We ran DFT (PBEsol) on a CoNiCuAl(110) slab in F-43m (4.0 Å thick) and found that its specific surface energy is 2.18 J/m^2. When K substituting for Sr (13-fold site) in ordered Ba0.5Sr1.5Zn in P4mm (1 in every 12 substituted) is calculated with DFT (PBEsol), the ΔE_sub is 0.76 eV.